DFT results

At the hybrid DFT (HSE06) level, CdZn₄S₃Te₂ in R3m (pressure: 1 GPa) shows a computed smallest direct gap of 1.308 eV.